Calculated properties

Calculations on Mn substituting for Ru in PuRu2 [Fd-3m] (1 in 16) with DFT-PBEsol yield a near-Fermi-level density of states (DOS, window half-width ≈ 0.4 eV) of 2.229 states/eV per atom, a spin polarization around the Fermi energy of 60.58 %, a M_tot per cell of 34.62 Bohr magnetons and a largest local spin magnetic moment μ_spin of 4.589 Bohr magnetons.

Calculations on a neutral hafnium monovacancy (V(Hf)) (site 2 of 2) in Hf2 Nb1 S10 Zr2 [No. 156] (45-atom supercell) with HISS (remark: doubtful: the cells may differ in a second way, such as a distortion that only some of them made, so their differences needn't come from the stated change) yield a near-Fermi-level density of states (DOS, window half-width ≈ 0.4 eV) of 0.038 states/eV per atom.

With DFT-PBEsol, we obtain for a zirconium dopant on a scandium site (Zr(Sc)) in Ag1 Au2 Ga2 Sc1 [No. 164] (1-in-6 replacement) a near-Fermi-level density of states (DOS, window half-width ≈ 0.4 eV) of 0.448 states/eV per atom.

With r2SCAN+rVV10, we obtain for Ag substituting for Ni (next to 4 Co and 8 Ni) in CoNi6Cu [P4/mmm] (1 in 24) a near-Fermi-level density of states (DOS, window half-width ≈ 0.4 eV) of 1.004 states/eV per atom, a spin polarization around the Fermi energy of -70.62 %, a M_tot per cell of 22.9 Bohr magnetons and a largest local spin magnetic moment μ_spin of 2.098 Bohr magnetons.

Calculations on a rubidium dopant on a barium site (Rb(Ba)) (12-fold site) in Au1 Ba2 Ca1 [No. 160] (dopant: Rb, 25%) with MS-PBEl yield a near-Fermi-level density of states (DOS, window half-width ≈ 0.4 eV) of 0.926 states/eV per atom.

Calculations on a neutral Ge interstitial in Mn2Ga2Ge [P-3m1] (30-atom cell) with DFT-HSE06 yield a near-Fermi-level density of states (DOS, window half-width ≈ 0.4 eV) of 0.354 states/eV per atom, a spin polarization around the Fermi energy of -19.46 %, a M_tot per cell of 37.18 Bohr magnetons and a largest local spin magnetic moment μ_spin of 3.705 Bohr magnetons.

With DFT-r2SCAN, we obtain for a neutral tin monovacancy (V(Sn)) (site 5 of 5) in C3 Ge2 Sn5 [No. 156] (30-atom supercell) a near-Fermi-level density of states (DOS, window half-width ≈ 0.4 eV) of 0.177 states/eV per atom.

Calculations on a neutral nitrogen monovacancy (V(N)) in Ca3 N1 [No. 193] (24-atom supercell) with DFT (LDA) yield a near-Fermi-level density of states (DOS, window half-width ≈ 0.4 eV) of 0.705 states/eV per atom.

Calculations on C8 Cr2 Mo4 Ti1 W1 [No. 42] with mBEEF yield a near-Fermi-level density of states (DOS, window half-width ≈ 0.4 eV) of 0.446 states/eV per atom.

With TASK, we obtain for Se2 Te2 Ti1 Zr1 [No. 156] a near-Fermi-level density of states (DOS, window half-width ≈ 0.4 eV) of 0.267 states/eV per atom.

With HISS, we obtain for a silicon dopant on an aluminum site (Si(Al)) (next to 3 C) in Al8 C3 N4 [No. 166] (dopant: Si, 3.12%) a near-Fermi-level density of states (DOS, window half-width ≈ 0.4 eV) of 0.032 states/eV per atom.

With r2SCAN+rVV10+SOC, we obtain for a neutral tantalum monovacancy (V(Ta)) in C5 Ta1 Ti3 W1 [No. 160] (40-atom supercell) a near-Fermi-level density of states (DOS, window half-width ≈ 0.4 eV) of 0.254 states/eV per atom.

Calculations on Al1 Mg1 Zn1 [No. 189] with DFT-r2SCAN yield a near-Fermi-level density of states (DOS, window half-width ≈ 0.4 eV) of 0.316 states/eV per atom.

With TASK, we obtain for B1 ScS a near-Fermi-level density of states (DOS, window half-width ≈ 0.4 eV) of 0.528 states/eV per atom.

With DFT-PBEsol, we obtain for N7 Sc5 Y2 [No. 71] a near-Fermi-level density of states (DOS, window half-width ≈ 0.4 eV) of 0.045 states/eV per atom.

With DFT-HSE06, we obtain for a neutral gallium self-interstitial (Ga(i)) in Co1 Ga3 Ge2 La3 [No. 157] (27-atom supercell) a near-Fermi-level density of states (DOS, window half-width ≈ 0.4 eV) of 0.287 states/eV per atom, a spin polarization around the Fermi energy of 3.07 %, a M_tot per cell of 4.028 Bohr magnetons and a largest local spin magnetic moment μ_spin of 1.687 Bohr magnetons.